Computed values

We ran optB88-vdW on rev-vdW-DF2 geometries on an ordered monolayer of the alcohol C4H10O (R-OH → RO* + ½ H2, R = butyl) on pristine Ir(111) (surface density 3.93 molecules per nm², 1 in each cell) (remark: not checked against measurements; noisy by about 0.05 eV) and found that its substrate work function before coating is 5.77 eV.
We ran rev-vdW-DF2 on an ordered monolayer of the phosphonic acid C12H11O3P (R-PO(OH)2 → RPO3H* + ½ H2, R = biphenyl-4-yl) on pristine Al(111) (surface density 4.15 molecules per nm², 2 in each cell) (remark: not checked against measurements) and found that its substrate work function before coating is 4.24 eV.
We ran optB88-vdW on rev-vdW-DF2 geometries on an ordered monolayer of the phosphonic acid C18H39O3P (R-PO(OH)2 → RPO3H* + ½ H2, R = octadecyl) on bare (110) surface of NiAl (surface density 4.33 molecules per nm², 1 in each cell) (remark: not checked against measurements; noisy by about 0.05 eV) and found that its substrate work function before coating is 4.91 eV.
We ran BEEF-vdW on rev-vdW-DF2 geometries on an ordered monolayer of the phosphonic acid C8H19O3P (R-PO(OH)2 → RPO3H* + H*, R = octyl, H* on a surface anion) on bare (110) surface of RuO₂ (surface density 5.1 molecules per nm², 2 in each cell) (remark: not checked against measurements; r2SCAN+rVV10's magnetism here may be an artefact) and found that its substrate work function before coating is 5.78 eV.
When an ordered monolayer of the carboxylic acid C19H38O2 (R-COOH → RCOO* + ½ H2, R = octadecyl) on pristine Ru(0001) (surface density 4.54 molecules per nm², 2 in each cell) is calculated with optB88-vdW on rev-vdW-DF2 geometries (remark: not checked against measurements; noisy by about 0.05 eV), the substrate work function before coating is 5.31 eV.